Crystal; Symmetry; System; Functional; ΔE_sub [eV]
SrMgAl4; P-3m1; Ag-for-Mg substitution, 1 in every 9 substituted; r2SCAN+rVV10; 0.6
AuAgSn4; C2/m; Ga-for-Sn substitution, 1 in every 16 substituted; r2SCAN+rVV10; 0.0
6H-SiC; P63mc; Se-for-Si substitution (site 3 of 3), 1 in every 24 substituted; r2SCAN+rVV10; 6.4
Ta2Fe3Ga; P63/mmc; Pb substituting for Ga, 1 in 6; MACE-MPA-0 (machine-learned potential); 2.8